## ScSbTe (100) [#139], film thickness 4.1 Å
PET-OMAD-S (machine-learned potential) results
surface energy: 0.41 J/m²

## TiTaMoRh (110) [#216], film thickness 4.4 Å
HSE06 hybrid DFT results
N(E) within ~0.2 eV of EF: 0.511 states/eV per atom

## CaNb₂Ru₃ [#123], Nb-site Mo, 1/8 substitution
r2SCAN meta-GGA results
N(E) within ~0.4 eV of EF: 0.787 states/eV per atom

## Au₃Bi₃In₂ [#47]
GGA-PBEsol results
a: 4.966 Å
lattice parameter b: 4.553 Å
length of lattice vector c: 8.354 Å
density ρ: 12.72 g/cm3
average nearest-neighbor distance ⟨dNN⟩: 3.022 Å
mean interatomic distance between bismuth and its 12 nearest neighbouring atoms: 3.268 Å

## ScSH [#187], Sc-site Cd, 1/8 substitution
DD-RSH-CAM results
remark: doubtful
total magnetic moment per cell: 0.250 μ_B
max. atomic spin moment ms: 0.023 μ_B

## Sc3ZnAl3Si2 [P-62m], (10-10) surface, 17.4 Å film
SG4 results
E_vac − EF: 3.29 eV

## HfSn2Pt2S10 [P3m1], Ga substituting for Sn (site 1 of 2), 1 in 6
GAM results
remark: doubtful: it includes the strain energy of another functional's geometry
ΔE_sub: 1.04 eV

## Hf₂Ni₂BiSb [#12]
r2SCAN meta-GGA results
remark: doubtful: it includes the strain energy of another functional's geometry
ΔHf: -0.42 eV per atom

## NbAu₆Ni [#123]
GGA-PBEsol results
magnetic moment: 0.00 μB per atom

## FrCuO (100) [#63], film thickness 6.1 Å
HISS+SOC results
calculated direct gap Eg,dir: 1.944 eV

## EuAuAs [P63/mmc]
GGA-PBEsol results
a: 4.417 Å
length of lattice vector c: 7.997 Å
experimental value: a = 4.445, c = 8.285 Å (Ni2In type, powder, X-ray diffraction)

## Ga₆PAs₅ (100) [#5], film thickness 11.9 Å
HSE06 hybrid DFT results
calculated direct gap Eg,dir: 1.604 eV

## La₂PtCu₃Al₄ [#21], Al-site Pb (site 2 of 3), 1/12 substitution
MS-B86bl results
N(E) within ~0.4 eV of EF: 0.604 states/eV per atom

## HfZrVS₆, vanadium-site In in a sheet, 1/4 substitution
PBEsol+DMFT results
largest local d moment surviving at long times in the paramagnet: 0.803 μ_B
maximum short-time (τ = 0) d-shell moment: 1.775 μ_B

## Ba₃SrTaNbO₉ [#156]
r2SCAN+rVV10 results
average volume per atom: 15.4 Å3/atom

## Ca₄LuB₃O₁₀ [#8], B-site Ge (site 2 of 2), 1/6 substitution
HSE06 hybrid DFT results
total magnetic moment per cell: 1 μ_B
max. atomic spin moment ms: 0.122 μ_B

## In2Te3 [R-3c], (10-11) surface, 9.2 Å film
HSE03 results
remark: doubtful: this k-mesh is coarse for a metal
ionization potential (IP): 5.70 eV

## full-Heusler LiRhGa₂, Rh-site Ir, 1/8 substitution
DFT-LDA results
N(E) within ~0.4 eV of EF: 0.373 states/eV per atom

## AgGaTe2 [R3m]
GGA-PBEsol results
N(E) within ~0.2 eV of EF: 0.252 states/eV per atom
mean Fermi velocity ⟨vF⟩: 3.607 10⁵ m/s

## ZrCuSi (001) [#62], film thickness 10.8 Å
HSE06 hybrid DFT results
E_vac − EF: 3.27 eV

## Ag4TeO4S [P213], I substituting for S, 1 in 4
BEEF-vdW results
calculated largest energy gap near the Fermi level: 0.532 eV
calculated energy separation between the highest filled and lowest empty states: 0.034 eV

## K₂HgSnTe₄ [#121]
evGW@r2SCAN results
calculated VBM–CBM gap: 1.68 eV

## dinickel germanide [#194], Ge-site Zn, 1/12 substitution
DFT-LDA results
N(E) within ~0.4 eV of EF: 0.578 states/eV per atom

## quicklime, Ca-site Ir, 1/16 substitution
TASK results
total magnetic moment per cell: 1.001 μ_B
max. atomic spin moment ms: 0.815 μ_B

## Cr2Fe [Fmmm], (001) surface, 11.9 Å film
PBEsol+DMFT results
largest local d moment surviving at long times in the paramagnet: 1.485 μ_B
maximum short-time (τ = 0) d-shell moment: 2.489 μ_B

## molybdenum, substitutional Na, 1/32 substitution
BEEF-vdW results
remark: doubtful
N(E) within ~0.4 eV of EF: 0.625 states/eV per atom

## SrCa2Pd2 [P4/mbm], (100) surface, 15.8 Å film
r2SCAN meta-GGA results
calculated VBM–CBM gap: 0.00 eV

## Na₃HgF₆ [#146]
r2SCAN meta-GGA results
a: 5.732 Å
length of lattice vector c: 15.04 Å

## Y₂Co₂Zn [#71]
GGA-PBEsol results
lowest zone-centre optic mode frequency (negative when imaginary): 123.6 cm-1

## Hf₇TiC₈ [#123], C-site B (site 1 of 4), 1/16 substitution
v2-sregTM results
N(E) within ~0.4 eV of EF: 0.171 states/eV per atom

## Ag₂B₂TeSe₃ [#1]
GW (G0W0 from PBE) results
strong optical absorption onset E_onset at 10 μm⁻¹: 2.898 eV
spectral reflectance at 589 nm: 27.74 %
589 nm refractive index: 3.225
imaginary part of the refractive index at 589 nm: 0.003
193 nm refractive index: 2.012
imaginary part of the refractive index at 193 nm: 2.005

## La₂Pd₂Au₃ (001) [#12], film thickness 20.1 Å
r2SCAN meta-GGA results
average nearest-neighbor distance ⟨dNN⟩: 2.863 Å
distance between the top and bottom atomic planes of the slab: 19.36 Å
shortest interatomic contact: 2.773 Å